DFT results

monoclinic C3In3Sc2Ta4 in C2/c by r2SCAN → closest Ta–C contact distance 2.15 angstrom, closest Sc–C contact distance 2.29 angstrom, closest Sc–In contact distance 3.03 angstrom
orthorhombic Cl3IPdTl2 in Amm2 by r2SCAN+rVV10 → closest Pd–Cl contact distance 2.31 angstrom, closest Pd–I contact distance 2.59 angstrom, closest Tl–Cl contact distance 3.23 angstrom
hexagonal N2Sc3Si in P63/mmc by r2SCAN → closest Sc–N contact distance 2.19 angstrom, closest Sc–Si contact distance 2.83 angstrom
tetragonal NiRh4TiZn2 in P4/mmm by r2SCAN → closest Ni–Rh contact distance 2.57 angstrom, closest Rh–Zn contact distance 2.57 angstrom, closest Ti–Rh contact distance 2.60 angstrom
CsTl2(CO3)2 in P-1 by r2SCAN → closest C–O contact distance 1.27 angstrom, closest Tl–O contact distance 2.37 angstrom, closest Cs–O contact distance 3.08 angstrom
CoP4 in P21/c by r2SCAN → nearest-neighbour spacing d(P–P) 2.20 angstrom, closest Co–P contact distance 2.27 angstrom
monoclinic Ba3Ga2N4 in C2/c by r2SCAN → closest Ga–N contact distance 2.00 angstrom, closest Ba–N contact distance 2.73 angstrom
Ca3Cu2Zn9 in Immm by r2SCAN → nearest-neighbour spacing d(Zn–Zn) 2.50 angstrom, closest Cu–Zn contact distance 2.52 angstrom, closest Ca–Zn contact distance 2.99 angstrom
Na3Cd2ZrO6 in C2/m by r2SCAN → closest Zr–O contact distance 2.12 angstrom, closest Cd–O contact distance 2.27 angstrom, closest Na–O contact distance 2.37 angstrom
triclinic Br5KMn in P-1 by r2SCAN+U+rVV10 → nearest-neighbour spacing d(Br–Br) 2.40 angstrom, closest Mn–Br contact distance 2.44 angstrom, closest K–Br contact distance 3.34 angstrom
monoclinic MnPdTe4 in P2/m by r2SCAN+rVV10 → closest Pd–Te contact distance 2.70 angstrom, closest Mn–Te contact distance 2.72 angstrom
cubic MgRh2Ti in Fm-3m by r2SCAN → closest Mg–Rh contact distance 2.66 angstrom, closest Ti–Rh contact distance 2.66 angstrom
rhombohedral Rb2S8U3Zn in R3m by r2SCAN+rVV10 → closest Zn–S contact distance 2.31 angstrom, closest U–S contact distance 2.63 angstrom, closest Rb–S contact distance 3.18 angstrom
CuGa2S4 in P-42m by r2SCAN → closest Ga–S contact distance 2.28 angstrom, closest Cu–S contact distance 2.29 angstrom
cubic AgRhSc4 in F-43m by r2SCAN → closest Sc–Rh contact distance 2.66 angstrom, nearest-neighbour spacing d(Ag–Ag) 2.95 angstrom, closest Sc–Ag contact distance 2.97 angstrom
orthorhombic Sb2Sn3Te in Fddd by r2SCAN+rVV10 → closest Sn–Sb contact distance 3.03 angstrom, closest Sn–Te contact distance 3.14 angstrom
trigonal MgO6TiW in P-31c by r2SCAN → closest W–O contact distance 1.92 angstrom, closest Ti–O contact distance 1.95 angstrom, closest Mg–O contact distance 2.15 angstrom
orthorhombic IrLaPd in Imma by r2SCAN → nearest-neighbour spacing d(Pd–Pd) 2.71 angstrom, nearest-neighbour spacing d(Ir–Ir) 2.74 angstrom, closest La–Ir contact distance 3.20 angstrom
S-phase Al2CuMg by r2SCAN → closest Cu–Al contact distance 2.49 angstrom, closest Mg–Cu contact distance 2.63 angstrom
tetragonal Cl5Cs2FRe in I4mm by r2SCAN+rVV10 → closest Re–F contact distance 1.95 angstrom, closest Re–Cl contact distance 2.37 angstrom, closest Cs–Cl contact distance 3.54 angstrom
monoclinic Br2Cl3NY4 in C2/m by r2SCAN → closest Y–N contact distance 2.33 angstrom, closest Y–Cl contact distance 2.72 angstrom, closest Y–Br contact distance 2.89 angstrom
tetragonal Ni2RuZr3 in P4/mmm by r2SCAN → closest Zr–Ni contact distance 2.72 angstrom, closest Zr–Ru contact distance 2.81 angstrom
rhombohedral ClHPu in R-3m by r2SCAN+rVV10 → closest Pu–H contact distance 2.27 angstrom, closest Pu–Cl contact distance 2.83 angstrom
trigonal Ba3S2Te in P-3m1 by r2SCAN+rVV10 → closest Ba–S contact distance 3.23 angstrom, closest Ba–Te contact distance 3.44 angstrom